Calculated properties

Compound; Symmetry; Case; Method; Result
Mg5RhAg; P4/mmm; -; optB86b-vdW; density of electronic states g(E) within roughly 0.4 eV on either side of the Fermi level 0.409 states/eV per atom
V5Rh4Pd; P4/mmm; Ti substituting for V (site 1 of 3), 20% Ti; optB88-vdW; density of electronic states g(E) within roughly 0.4 eV on either side of the Fermi level 1.118 states/eV per atom
Ni9ZnSi2; P4/mmm; -; PBEsol; "density of electronic states g(E) within roughly 0.4 eV on either side of the Fermi level 0.942 states/eV per atom; spin polarisation of the electronic states near the Fermi level -18.39 %; largest single-site spin moment (m_max) 0.301 μB"
Ir₃La₂Si₄Ti; No. 115; -; rev-vdW-DF2; density of electronic states g(E) within roughly 0.4 eV on either side of the Fermi level 0.653 states/eV per atom
Zr2PtGa3; P63/mmc; -; HISS; density of electronic states g(E) within roughly 0.4 eV on either side of the Fermi level 0.551 states/eV per atom
CuNiY; No. 51; neutral antisite Y on the Cu sublattice (Y_Cu), periodic cell with 24 atoms; SG4; density of electronic states g(E) within roughly 0.4 eV on either side of the Fermi level 0.699 states/eV per atom
LuPdSn; No. 157; Hf substitutional on Lu (Hf_Lu), sublattice concentration 1/9; r2SCAN+D3(BJ)+SOC; density of electronic states g(E) within roughly 0.4 eV on either side of the Fermi level 0.335 states/eV per atom
A15 Cr₃Rh; -; vanadium substitutional on Cr, sublattice concentration 1/24; PBEsol; "density of electronic states g(E) within roughly 0.4 eV on either side of the Fermi level 1.403 states/eV per atom; spin polarisation of the electronic states near the Fermi level 0.19 %"
Ag₃Pd; No. 194; Zn substitutional on Ag (Zn_Ag), sublattice concentration 1/18; r2SCAN; density of electronic states g(E) within roughly 0.4 eV on either side of the Fermi level 0.243 states/eV per atom
AgAlCaY; No. 216; neutral vacant Ag site (Va_Ag), periodic cell with 32 atoms; r2SCAN+SOC; density of electronic states g(E) within roughly 0.4 eV on either side of the Fermi level 0.559 states/eV per atom
InOTi₃; No. 63; neutral vacant O site (Va_O), periodic cell with 30 atoms; HSEsol; density of electronic states g(E) within roughly 0.4 eV on either side of the Fermi level 0.511 states/eV per atom
SnTi₃; No. 221; Sc substitutional on Ti (Sc_Ti), sublattice concentration 1/24; r2SCAN; density of electronic states g(E) within roughly 0.4 eV on either side of the Fermi level 1.330 states/eV per atom